Simulation summary

r²SCAN+rVV10 with HSE06 band edges gives interstitial Cl in cristobalite-like GeSe2 (space group I-42d) (with the pure elements as reservoirs) (remark: a lower state may be missing; not checked against measurements) a formation energy for EF in the middle of the band gap of 0.86 eV and an energetically most favorable charge state, Fermi level halfway between VBM and CBM of 1 e. rev-vdW-DF2 with HSE06 band edges gives vanadium (V, which isn't a vacancy) on Y's site in cubic Y2O3 (space group Ia-3) (on the 24d site with 6 O neighbours at a mean 2.28 Å, with the pure elements as reservoirs) (remark: not checked against measurements) a formation energy for EF in the middle of the band gap of 4.07 eV and an energetically most favorable charge state, Fermi level halfway between VBM and CBM of 1 e. rev-vdW-DF2 with HSE06 band edges gives an interstitial magnesium atom (Mg_i) in aluminum arsenide (with the pure elements as reservoirs) (remark: a lower state may be missing; not checked against measurements) a formation energy for EF in the middle of the band gap of 1.26 eV and an energetically most favorable charge state, Fermi level halfway between VBM and CBM of 2 e. rev-vdW-DF2 with HSE06 band edges gives Si on P's site in zinc-blende AlP (space group F-43m) (with the pure elements as reservoirs) (remark: not checked against measurements) a formation energy for EF in the middle of the band gap of 2.56 eV and an energetically most favorable charge state, Fermi level halfway between VBM and CBM of -1 e.